{"formula": "tetragonal CaLu₂Ru", "sg": "P4/mmm", "xc": "PBEsol", "lowest optical phonon at the zone centre (negative if imaginary) [cm⁻¹]": 66.85, "resistivity from phonons at 300 K (in the basal plane) [μΩ cm]": 15.79, "resistivity from phonons at 300 K (along c) [μΩ cm]": 10.26, "electron-phonon coupling constant λ": 0.103, "electrons' mean free path at 300 K [nm]": 19.45}
{"formula": "tetragonal Sr₂Fe₂OS₂H₂", "sg": "I4/mmm", "xc": "r2SCAN+rVV10", "formation energy [eV/atom]": -1.24}
{"formula": "cubic perovskite CsYbCl₃", "case": "+2.4% [110] uniaxial strain, lateral dimensions fixed", "xc": "PBEsol", "remark": "doubtful", "mean distance to the nearest neighbour [Å]": 2.878, "shortest distance from Cs to its first shell of neighbours [Å]": 3.742, "longest distance from Cs to its first shell of neighbours [Å]": 3.832}
{"formula": "tetragonal Sc₂NiPd", "sg": "P4/mmm", "xc": "rMS-RPBEl", "formation energy [eV/atom]": -0.70}
{"formula": "trigonal TaRe₂MoP₄", "sg": "P3m1", "xc": "r2SCAN", "formation energy [eV/atom]": -0.49}
{"formula": "orthorhombic TiTe", "sg": "Pnma", "xc": "optB86b-vdW", "density of states within about 0.4 eV of the Fermi level [states/eV per atom]": 0.769}
{"formula": "hexagonal Rh₆ZnGaSn₄", "sg": "P6/mmm", "case": "using the Co₆ZnGaSn₄ cell parameters", "xc": "PBEsol", "remark": "without LO-TO splitting", "highest zone-center phonon [cm-1]": 417}
{"formula": "MoVS4", "sg": "P-6m2", "xc": "PBEsol", "remark": "doubtful: it includes the strain energy of another functional's geometry", "formation energy [eV/atom]": -0.98}
{"formula": "Ba2MgInZn2Ga4", "sg": "C222", "case": "-1.5% biaxial strain in the (001) plane", "xc": "r2SCAN", "lowest optical phonon at the zone centre (negative if imaginary) [cm⁻¹]": 57.98}
{"formula": "monoclinic LiO₈", "sg": "C2", "xc": "HSE06", "remark": "doubtful: it relaxed to a cell whose proportions differ from the given one's by over 8%", "density of states within about 0.2 eV of the Fermi level [states/eV per atom]": 0.177}
{"formula": "monoclinic MgAgZn₄Al₆", "sg": "C2/m", "xc": "LDA", "remark": "doubtful: it includes the strain energy of another functional's geometry", "formation energy [eV/atom]": 0.03}
{"formula": "MgPb2SSe2", "sg": "P-3m1", "xc": "optB88-vdW", "hole mass (harmonic mean over directions) [m_e]": 0.201}
{"formula": "orthorhombic LuAgOS", "sg": "Cmme", "xc": "WC", "electron effective mass [m_e]": 0.86}
{"formula": "monoclinic RbKSb₂S₄", "sg": "C2", "case": "+0.8% (001) biaxial strain", "xc": "PBEsol", "volume [Å³/atom]": 30.8}
{"formula": "rhombohedral VSe₂", "sg": "R3m", "case": "under 3 GPa", "xc": "HSE06+D3(BJ)", "magnetic moment [μB/atom]": 0.33}
{"formula": "Ca3Cd2P4", "sg": "C2/m", "xc": "PET-OMat-S (machine-learned potential)", "volume [Å³/atom]": 22.6}